DFT results

compound & space group & case & theory & result \\
\hline
Ta3Sn & P4/mmm & neutral Sn-on-Ta antisite (site 1 of 2), 32-atom cell, Sn-rich & r²SCAN+SOC & ΔE_f 1.07 eV \\
RhZn2Al6(10-10) slab & P-62m, no. 189 & 6.1 Å thick & r2SCAN & surface energy 0.98 J m-2 \\